DFT results

HSE06 on r2SCAN geometries gives an O atom (bonded to 3 In and 1 Ga at 1.90 to 2.52 Å) in amorphous In-Ga oxide (In:Ga = 2:1) (defect-free, quenched sample 2) (remark: such values missed their lab check; a learned potential made the glass) a ¹⁷O C_Q of -2.72 MHz.

r2SCAN meta-GGA gives an O atom (bonded to 1 In and 2 Ga; 3.47 Å from the defect) at an O vacancy holding one H (charge -1; as H on metal; the missing O was bonded to 2 In and 1 Zn; nearest metals In at 1.6 Å, In at 1.8 Å, Zn at 2.2 Å, Zn at 2.6 Å and In at 3.4 Å) in a-InGaZnO$_{4}$ at a low density of 5.24 g/cm³ (remark: such values missed their lab check; a learned potential made the glass; metals trap two of the electrons, and in HSE06 such forms are almost never as stable as charge +1) a ¹⁷O C_Q of 4.53 MHz and an asymmetry parameter of the nuclear quadrupole interaction of 0.58.

r2SCAN with semicore states predicts that an O atom (bonded to 4 In at 2.07 to 2.33 Å) (the lower in coupling of 2 such) in a-In–Ga–Zn–O with cation ratio In:Ga:Zn = 10:1:1 (melt-quench model no. 3, without defects) (remark: such values missed their lab check; a learned potential made the glass) has a ¹⁷O C_Q of -3.07 MHz.

LAK on r2SCAN geometries predicts that an O atom (bonded to 4 Zn at 1.95 to 2.09 Å) in amorphous GaZnO_x (Ga/Zn = 1/2) (melt-quench model no. 2, without defects) (remark: such values missed their lab check; a learned potential made the glass) has a ¹⁷O C_Q of -1.84 MHz.

r2SCAN meta-GGA predicts that an O atom (bonded to 2 In and 2 Zn; 3.57 Å from the defect) at interstitial H (charge +1; as a hydroxyl; nearest metals Zn at 2.5 Å, Zn at 2.5 Å, In at 2.6 Å, Zn at 2.7 Å and In at 2.7 Å) in a-In–Ga–Zn–O with cation ratio In:Ga:Zn = 1:1:4 (remark: such values missed their lab check; a learned potential made the glass; includes a lasting rearrangement of the glass) has a ¹⁷O C_Q of -2.29 MHz and an asymmetry parameter of the nuclear quadrupole interaction of 0.89.

r2SCAN meta-GGA gives an O atom (bonded to 1 In and 2 Zn; 2.97 Å from the defect) at interstitial H (charge -1; as a hydroxyl; nearest metals Ga at 2.4 Å, Ga at 2.5 Å, Zn at 2.6 Å, Zn at 2.7 Å and In at 2.8 Å) in a-In–Ga–Zn–O with cation ratio In:Ga:Zn = 1:3:2 (remark: such values missed their lab check; a learned potential made the glass; metals trap two of the electrons, and in HSE06 such forms are almost never as stable as charge +1; the sign means little, as η is near 1) a ¹⁷O C_Q of -4.71 MHz and an asymmetry parameter of the nuclear quadrupole interaction of 0.99.

HSE06 on r2SCAN geometries predicts that an O atom (bonded to 3 In and 2 Zn; 3.85 Å from the defect) at interstitial H (charge +1; as a hydroxyl; nearest metals Zn at 2.3 Å, In at 2.6 Å, In at 2.7 Å, In at 2.8 Å and In at 2.8 Å) in amorphous InZnO_x (In/Zn = 2/1) (remark: such values missed their lab check; a learned potential made the glass) has a ¹⁷O C_Q of 2.25 MHz.

LAK on r2SCAN geometries predicts that an O atom (bonded to 2 In, 1 Ga and 1 Zn at 1.84 to 2.23 Å) in a-In–Ga–Zn–O with cation ratio In:Ga:Zn = 3:1:1 (melt-quench model no. 4, without defects) (remark: such values missed their lab check; a learned potential made the glass) has a ¹⁷O C_Q of 2.46 MHz.

LAK on r2SCAN geometries predicts that an O atom (bonded to 3 In; to 4 In without the defect; 3.07 Å from the defect) at an O vacancy holding two H (charge +2; as one H on metal and a hydroxyl; the missing O was bonded to 3 In; nearest metals In at 1.8 Å, In at 2.2 Å, In at 2.3 Å, In at 3.7 Å and In at 3.7 Å) in amorphous InGaO_x (In/Ga = 3/1) (remark: such values missed their lab check; a learned potential made the glass; the sign means little, as η is near 1) has a ¹⁷O C_Q of 2.55 MHz.

LAK on r2SCAN geometries predicts that an O atom (bonded to 1 In and 3 Zn; 3.89 Å from the defect) at an O vacancy (charge +2; the missing O was bonded to 3 In and 2 Zn; nearest metals Zn at 2.2 Å, In at 2.4 Å, In at 2.4 Å, Zn at 2.4 Å and In at 2.6 Å) in amorphous In-Zn oxide (In:Zn = 1:2) (remark: such values missed their lab check; a learned potential made the glass) has a ¹⁷O C_Q of -2.90 MHz.

HSE06 on r2SCAN geometries predicts that an O atom (bonded to 2 In and 1 Ga; 2.73 Å from the defect) at interstitial H (charge +1; as a hydroxyl; nearest metals In at 2.7 Å, In at 2.7 Å, Ga at 2.8 Å, In at 2.8 Å and In at 2.9 Å) in amorphous InGaO_x (In/Ga = 1/1) (remark: such values missed their lab check; a learned potential made the glass; includes a lasting rearrangement of the glass) has a ¹⁷O C_Q of 5.39 MHz.

LAK on r2SCAN geometries predicts that an O atom (bonded to 2 In, 1 Ga and 1 Zn; 2.72 Å from the defect) at interstitial H (charge +1; as a hydroxyl; nearest metals Zn at 2.5 Å, In at 2.6 Å, In at 2.7 Å, In at 2.9 Å and In at 3.2 Å) in a-In–Ga–Zn–O with cation ratio In:Ga:Zn = 2:1:1 (remark: such values missed their lab check; a learned potential made the glass) has a ¹⁷O C_Q of -2.25 MHz.

r2SCAN meta-GGA predicts that an O atom (bonded to 3 Ga; 2.65 Å from the defect) at an O vacancy holding one H (charge +1; as H on metal; the missing O was bonded to 4 Ga; nearest metals Ga at 1.8 Å, Ga at 2.1 Å, Ga at 2.2 Å, Ga at 2.3 Å and Ga at 3.4 Å) in Ga$_{2}$O$_{3}$ in the amorphous state (remark: such values missed their lab check; a learned potential made the glass) has a ¹⁷O C_Q of 4.72 MHz and an asymmetry parameter of the nuclear quadrupole interaction of 0.81.

LAK on r2SCAN geometries predicts that an O atom (bonded to 2 In and 2 Zn; 3.90 Å from the defect) at an O vacancy holding one H (charge +1; as H on metal; the missing O was bonded to 3 In and 1 Zn; nearest metals Zn at 1.9 Å, In at 2.2 Å, In at 2.3 Å, In at 2.7 Å and Zn at 3.6 Å) in a-In–Ga–Zn–O with cation ratio In:Ga:Zn = 1:1:2 (remark: such values missed their lab check; a learned potential made the glass; includes a lasting rearrangement of the glass; the sign means little, as η is near 1) has a ¹⁷O C_Q of 1.52 MHz.

HSE06 on r2SCAN geometries gives an O atom (bonded to 1 In, 1 Ga and 1 Zn; 3.78 Å from the defect) at an O vacancy (charge 0; the missing O was bonded to 2 In and 1 Zn; nearest metals In at 1.6 Å, In at 2.3 Å, Ga at 2.8 Å, Zn at 2.9 Å and Ga at 3.4 Å) in a-In–Ga–Zn–O with cation ratio In:Ga:Zn = 3:2:1 (remark: such values missed their lab check; a learned potential made the glass) a ¹⁷O C_Q of -3.69 MHz.

LAK on r2SCAN geometries predicts that an O atom (bonded to 1 Ga and 3 Zn; 3.07 Å from the defect) at an O vacancy (charge +2; the missing O was bonded to 4 Zn; nearest metals Zn at 2.2 Å, Zn at 2.3 Å, Zn at 2.5 Å, Zn at 2.6 Å and Zn at 2.7 Å) in a-In–Ga–Zn–O with cation ratio In:Ga:Zn = 1:3:6 (remark: such values missed their lab check; a learned potential made the glass) has a ¹⁷O C_Q of 3.20 MHz.

r2SCAN meta-GGA gives an O atom (bonded to 3 Ga; to 3 Ga and 1 Zn without the defect; 3.35 Å from the defect) at an O vacancy (charge +2; the missing O was bonded to 2 Ga and 1 Zn; nearest metals Zn at 2.6 Å, Ga at 2.9 Å, Ga at 3.0 Å, Ga at 3.1 Å and Ga at 3.2 Å) in amorphous Ga-Zn oxide (Ga:Zn = 2:1) (remark: such values missed their lab check; a learned potential made the glass) a ¹⁷O C_Q of 4.28 MHz and an asymmetry parameter of the nuclear quadrupole interaction of 0.88.

r2SCAN meta-GGA predicts that an O atom (bonded to 4 In; 3.38 Å from the defect) at an O vacancy holding two H (charge +2; as one H on metal and a hydroxyl; the missing O was bonded to 4 In; nearest metals In at 2.0 Å, In at 2.3 Å, In at 2.4 Å, In at 3.0 Å and In at 3.7 Å) in In$_{2}$O$_{3}$ in the amorphous state (remark: such values missed their lab check; a learned potential made the glass) has a ¹⁷O C_Q of 2.17 MHz and an asymmetry parameter of the nuclear quadrupole interaction of 0.54.

r2SCAN meta-GGA gives an O atom (bonded to 1 In and 2 Ga; 2.94 Å from the defect) at an O vacancy holding two H (charge +2; as one H on metal and a hydroxyl; the missing O was bonded to 1 In, 1 Ga and 2 Zn; nearest metals Zn at 1.7 Å, Ga at 2.0 Å, Zn at 2.1 Å, In at 3.0 Å and Ga at 3.4 Å) in a-In–Ga–Zn–O with cation ratio In:Ga:Zn = 3:1:2 (remark: such values missed their lab check; a learned potential made the glass; includes a lasting rearrangement of the glass) a ¹⁷O C_Q of 5.53 MHz and an asymmetry parameter of the nuclear quadrupole interaction of 0.53.